First-principles data

compound, space group, case, functional, remark, defect formation enthalpy ΔH_f [eV]
Ga₄InBP₆, P1, "neutral V_Ga (site 2 of 4), 24-atom supercell, referenced to the pure elements", hybrid DFT (HSE06), doubtful: it includes the strain energy of another functional's geometry, 4.7
Ga₄PAs₃, P3m1, "neutral P_Ga (site 7 of 8), 48-atom supercell, referenced to the pure elements", DFT-PBEsol, -, 2.3
CuZr₅Sb₃, P6₃/mcm, "neutral Zr_Cu, 36-atom supercell, referenced to the pure elements", hybrid DFT (HSE06), doubtful: it includes the strain energy of another functional's geometry, 2.7
CaMgSc4O8, R3m, "neutral O vacancy (next to 4 Sc), 28-atom cell, from the pure elements", DFT (r2SCAN), -, 7.1
Bi₄TiHf₃, Pmmn, "neutral Bi_Ti, 32-atom supercell, referenced to the pure elements", MACE-MPA-0 (machine-learned potential), doubtful: it includes the strain energy of another functional's geometry, 1.4
MgYIr4, F-43m, "neutral Ir-on-Mg antisite, 24-atom cell, from the pure elements", DFT-PBEsol, -, 2.7
Ti2Pt2Se5Te3, P3m1, "neutral Te interstitial, 36-atom cell, from the pure elements", rVV10, -, 1.7
Ga₈NP₇, R3, "neutral P_Ga (site 1 of 4), 32-atom supercell, referenced to the pure elements", PET-OMAD-S (machine-learned potential), -, 1.2
In₈P₅Sb₃, Cm, "neutral V_In (site 2 of 8), 32-atom supercell, referenced to the pure elements", PET-MAD-S 1.6+D3(BJ) (machine-learned potential), -, 2.2
ZrCl₂I₂, P2/c, "neutral V_Cl, 30-atom supercell, referenced to the pure elements", HSE06+D3(BJ), doubtful: it includes the strain energy of another functional's geometry, 4.0
Al₃In₂PSb₄, Imm2, "neutral P_Sb (site 1 of 4), 50-atom supercell, referenced to the pure elements", MACE-MPA-0 (machine-learned potential), -, -0.3
CoNb₄As, P4/mcc, "neutral V_Co, 24-atom supercell, referenced to the pure elements", hybrid DFT (HSE06), doubtful: it includes the strain energy of another functional's geometry, 2.5